First-principles data

According to perturbation theory for the dielectric response (r²SCAN), ilmenite-type lithium metaarsenate has a high-frequency dielectric constant ε<sub>∞</sub> used in the polaron model of 3.36.
According to r²SCAN+rVV10, Pb1 Sn1 in F-43m has a bulk modulus B of 37 GPa.